DFT results

PBE run on Ge3Si3N8 in Pm, Sb substitutional on Ge (site 2 of 3), 1/6 substitution finished: a-axis length = 8.115 Å, b = 3.031 Å, unit-cell edge length c = 7.941 Å, ⟨d⟩ from the doped site to its 4 NNs = 2.033 Å
PBEsol run on HfTiO4 (100) in Pmn21, d_slab = 7.8 Å finished: avg. NN distance r_NN = 1.850 Å, slab thickness d between the centres of the outermost atoms = 6.231 Å, closest atom–atom distance = 1.789 Å
PBE+D3(BJ) run on In3GaSe2S2 in P3m1, As substitutional on Se (site 1 of 2), 1/8 substitution finished: ΔE_sub = 1.82 eV
PBEsol run on Sn2Ge3Se2Te3 (010) in Cm, d_slab = 8.3 Å finished: ionization potential = 4.56 eV
PBE run on Mg3ZnO4, slab model of the (100) surface, ca. 8 Å thick finished: electron affinity (EA) = 2.52 eV
PBEsol run on ZrTaC2 (110) in P4/mmm, d_slab = 6.9 Å (remark: doubtful: it includes the strain energy of another functional's geometry) finished: surface energy γ = 1.79 J/m²
MACE-MPA-0 (machine-learned potential) run on SnSi2C3 in P3m1, neutral C monovacancy (site 4 of 6), 36-atom supercell, elemental reference states finished: ΔE_f = 2.97 eV
r2SCAN run on Zr4Nb2CN5 in P3m1, distant dopant pair finished: shortest C–C distance = 4.550 Å
SevenNet-l3i5 (machine-learned potential) run on delta-TiH2 in Fm-3m, O substituting for H, 1 in 16 finished: ΔE_sub = -3.09 eV
LDA run on PbSi4CGe4 in Imm2, Sb substituting for Ge (site 1 of 4), 12.5% Sb finished: electronic DOS in a window of about ±0.4 eV centered on the Fermi energy = 0.172 states/eV per atom
LDA run on Al2Ga2PAs3 in Pm, neutral antisite Al on the As sublattice (site 1 of 3), simulation box of 32 atoms (remark: doubtful: the moment doesn't fit the electron count, so bands are partly filled on this k-mesh) finished: total spin moment per cell = 0.796 μB, largest atomic spin magnetic moment = 0.073 μB
PBEsol run on Th3In5 in Cmcm finished: electronic DOS in a window of about ±0.4 eV centered on the Fermi energy = 0.552 states/eV per atom
PBEsol run on PtNiGeSi in Pmn21 finished: electronic DOS in a window of about ±0.4 eV centered on the Fermi energy = 0.298 states/eV per atom
LDA run on In2PSb in P-4m2, Si substituting for Sb, 1 in 8 (remark: doubtful: it includes the strain energy of another functional's geometry) finished: ΔE_sub = 0.95 eV
PBEsol run on NbMoS4 in P-6m2, N substitutional on S (next to 3 Nb), biaxial ε_∥ = +3% on (0001), 25% N finished: electronic DOS in a window of about ±0.4 eV centered on the Fermi energy = 0.144 states/eV per atom
PBE0@PBE run on AlPN2 in C2/m, ultrathin sheet, 1 layer thick finished: calculated energy gap = 3.51 eV